Computed values

crystal & space group & theory & remark & result \\
\hline
Bi$_{2}$OS$_{2}$ & C2/m & r2SCAN+rVV10 & - & hole density of states mass 6.8 m_e; effective density of valence states at 300 K 4.4e+20 per cm³; distance to the next valence band 0.17 eV \\
zirconium zinc arsenide (Zr$_{4}$ZnAs) & P4/mcc & DFT (r2SCAN) & - & volume 20 Å³ per atom \\
lanthanum gallium germanide (La$_{4}$GaGe$_{2}$) & I$\bar{4}$2d & DFT (r2SCAN) & - & reflectance (450 nm) 46 %; reflectance (550 nm) 49 %; reflectance (633 nm) 48 %; reflectance (650 nm) 47 % \\
Hf6Fe5Ga & Immm & DFT (r2SCAN) & - & states at Fermi level with spin-orbit coupling 0.45 per eV per atom \\
intermetallic ScNb$_{2}$ & I4/mmm & DFT (r2SCAN) & - & nearest neighbours (Nb–Nb) 2.73 Å; nearest neighbours (Sc–Nb) 3.10 Å \\
scandium copper gallium oxide (Sc$_{4}$CuGaO) & Cmcm & DFT (r2SCAN) & - & electrons per atom (filled shells, Ga 4p) 2.9; band centre from the Fermi level (filled shells, Ga 4p) -1.90 eV; electrons per atom (filled shells, O 2p) 4.9; band centre from the Fermi level (filled shells, O 2p) -6.70 eV \\
intermetallic La$_{2}$Fe$_{2}$Al & P4/mbm & DFT (r2SCAN) & - & mean Bader charge (La) 1.06 e; mean Bader charge (Fe) -0.80 e; mean Bader charge (Al) -0.52 e \\
intermetallic Hf$_{2}$ZrCu & P4/mmm & DFT (r2SCAN) & metallic, and in good metals electrons carry most of the heat & electronic thermal conductivity by Wiedemann Franz at 300 K 15 W/(m K); bulk over shear modulus 2.23; longitudinal sound speed 4.14 km/s; transverse sound speed 2.19 km/s; mean sound speed 2.45 km/s; Debye temperature 270 K; minimum lattice thermal conductivity 0.65 W/(m K) \\
Ni$_{3}$OF$_{5}$ & P2$_{1}$ & r2SCAN+U shifted to the HSE06 gap & - & refractive index at 589 nm (along b) 1.71; refractive index at 589 nm (at 28° from a) 1.71; refractive index at 589 nm (at 32° from c) 1.77 \\
intermetallic HfZnIn$_{2}$ & P4/mmm & DFT (r2SCAN) & - & field gradient Vzz (Hf) 1.47 ×10²¹ V/m²; field gradient's asymmetry (Hf) 0.00; quadrupole coupling size (Hf) 119 MHz; highest NQR line (Hf) 25.6 MHz; field gradient Vzz (Zn) 4.83 ×10²¹ V/m²; field gradient's asymmetry (Zn) 0.00 \\
ReIr2 & Cmcm & DFT (r2SCAN) & - & states at the Fermi level 0.51 per eV per atom \\
potassium manganese chromium chloride (KMnCrCl$_{6}$) & P$\bar{3}$1c & r2SCAN+U+rVV10 & - & mean Bader basin volume (K) 21.6 Å³; mean Bader basin volume (Mn) 11.3 Å³; mean Bader basin volume (Cr) 9.1 Å³; mean Bader basin volume (Cl) 31.2 Å³ \\
magnesium rhodium osmium oxide (MgRhOsO$_{6}$) & P4$_{2}$nm & DFT (r2SCAN) & - & cohesive energy with spin-orbit coupling 5.02 eV/atom \\
cesium gadolinium sulfide (CsGdS$_{2}$) & P6$_{3}$/mmc & r2SCAN+rVV10 & - & field gradient Vzz (Cs) -17.5 ×10²¹ V/m²; field gradient's asymmetry (Cs) 0.00; quadrupole coupling size (Cs) 1.45 MHz; highest NQR line (Cs) 0.311 MHz; field gradient Vzz (Gd) 5.45 ×10²¹ V/m²; field gradient's asymmetry (Gd) 0.01 \\
IrCuIn4 & P4/mmm & DFT (r2SCAN) & - & plasma frequency 6.72 eV; rms Fermi velocity 9.06 ×10⁵ m/s; resistivity times mean free path 10.4 ×10⁻¹⁶ Ω m²; lowest plasma frequency 6.31 eV; highest plasma frequency 6.92 eV; resistivity times mean free path along best axis 9.78 ×10⁻¹⁶ Ω m² \\
Y3SbO7 & Cmcm & DFT (r2SCAN) & - & bulk modulus 170 GPa \\